DFT results

CsAgHfF6 (P312), +4.5% shear strain between [1-100] and [11-20] by HSE06 → theoretical band gap E_g 5.44 eV
SnGeBi2Te5 (R3m) by rev-vdW-DF2 (remark: doubtful: it includes the strain energy of another functional's geometry) → formation energy from the elements -0.20 eV atom⁻¹
TaW3 (No. 10) by EAM (force field) → compression modulus 278 GPa
Ta3Mn3Ir3Al2Tl (No. 44), (001)-plane biaxial strain: -0.75% by HSE06 → theoretical smallest direct gap 1.450 eV, strain-induced change in total energy 2.159 meV per atom, ⟨σ_∥⟩ (tension positive) -3.163 GPa